First-principles data

Formula; System; Method; Remark; Formation energy of substitutional F on the Mo site relative to HF(g) − 1/2 H2(g) and Mo(s) [eV]
F substituted for one Mo atom 4.6 Å beneath the Mo/Si-terminated tetragonal MoSi2(110) surface; F moves off-site on relaxation; rev-vdW-DF2; this method missed its lab check on pure metals; 4.28